r²SCAN predicts that triclinic GeSi2H(110) surface (P-1, triclinic) has a valence band maximum below the vacuum level of 4.93 eV. r²SCAN gives orthorhombic CoMnGe2 (Cmcm, orthorhombic) a mass density of 7.51 g cm⁻³, a ΔE vs. competing phases of 166 meV/atom, an E_coh of 3.94 eV per atom and an electronic density of states at the Fermi level N(EF) of 0.33 per eV per atom. r2SCAN+U predicts that monoclinic InCoCuO4 (Cm, monoclinic) has a mass density of 6.21 g cm⁻³ and a ΔE vs. competing phases of 67 meV/atom. a calculation of the electrons' pair interaction (RPA screening on LDA's bands, with Morel-Anderson retardation) gives CaIrAl2 (Cmcm) an effective Coulomb repulsion μ* at a phonon energy scale of 25 meV of 0.10.